Calculations on MgPb2SnTeS3 in Pm with r²SCAN+rVV10 yield a ΔH_mix relative to MgPb2SnTe4 (P2/m) and MgPb2SnS4 (P2/m) of 24.34 meV atom⁻¹.